Q: What does HSEsol give for the (11-20) UBi2O6 surface in P-3m1 (7.7 Å thick film)?
A: The electron affinity is 3.06 eV.

Q: What does MACE-MPA-0 (machine-learned potential) give for the (11-20) Mg2YCu2Ge2 surface in R-3m (6.3 Å thick film) (remark: doubtful: the cells may differ in a second way, such as a distortion that only some of them made, so their differences needn't come from the stated change)?
A: The surface formation energy is 1.00 J/m^2.

Q: What does HSE06 hybrid DFT give for a neutral Pt_i center in PtAu4 in I4/m (in the platinum-rich limit, using a cell of 30 atoms) (remark: doubtful: it includes the strain energy of another functional's geometry)?
A: The ΔEf is 3.86 eV.

Q: What does SOGGA give for Nb3MoCo3 in P6mm?
A: The DOS within ~0.4 eV of EF is 0.998 states/eV per atom.

Task: estimate the HSE06 hybrid DFT result for the (100) V4N3 surface in I4/mmm (8.1 Å thick film).
Answer: work function φ 3.32 eV

Q: What does HSE06 hybrid DFT give for the (11-20) Ti4AlSiN2 surface in P-6m2 (5.9 Å thick film)?
A: The work function φ is 3.45 eV.

Task: estimate the HSEsol result for Pt3Ag3Te8 in R-3m.
Answer: DOS within ~0.4 eV of EF 0.408 states/eV per atom

Task: estimate the DFT-LDA result for the (010) FeSb2 surface in Pnnm (16.1 Å thick film) (remark: doubtful: it includes the strain energy of another functional's geometry).
Answer: surface formation energy 1.37 J/m^2

Task: estimate the r2SCAN+D4 result for ThSiSe in I4/mmm (remark: doubtful).
Answer: DOS within ~0.4 eV of EF 0.159 states/eV per atom

Task: estimate the mBEEF result for a Sb_Se center (next to 3 Zr) in ZrPtSe2Te2 in P3m1 (1 out of 8) (remark: doubtful: it includes the strain energy of another functional's geometry).
Answer: energy of substitution 2.05 eV

Task: estimate the r2SCAN meta-GGA result for a neutral V_Fe center in Ca2FeSbO6 in P2_1/c (40-atom supercell, elemental reference states) (remark: not the ground state).
Answer: ΔEf 7.10 eV

Q: What does SOGGA give for the (0001) Ti6Sn2O surface in P-3m1 (14.2 Å thick film)?
A: The work function φ is 4.32 eV.

Task: estimate the optPBE-vdW result for the (11-20) W2TiSiC4 surface in P3m1 (6.4 Å thick film) (remark: doubtful: the cells may differ in a second way, such as a distortion that only some of them made, so their differences needn't come from the stated change).
Answer: DOS within ~0.2 eV of EF 0.307 states/eV per atom

Q: What does DFT (PBEsol) give for the (0001) Ir2Rh surface in P-3m1 (13.2 Å thick film)?
A: The DOS within ~0.2 eV of EF is 1.247 states/eV per atom.

Q: What does r2SCAN+SOC give for K substituting for La (7-fold site) in La4Ni3Pb4 in R3 (1 in 12)?
A: The DOS within ~0.4 eV of EF is 0.644 states/eV per atom.

Task: estimate the HSE06 hybrid DFT result for RhCoNiAl3 in P3m1.
Answer: DOS within ~0.4 eV of EF 0.210 states/eV per atom, spin polarization near the Fermi level 27.83 % and maximum local spin moment 1.569 μ_B